First-principles data

Cr3O12Si4 (No. 2) by r2SCAN+U+rVV10 => bulk elastic modulus 66 GPa
GeO6Y2Zn (No. 5) by DFT (r2SCAN) => enthalpy of formation -2.85 eV per atom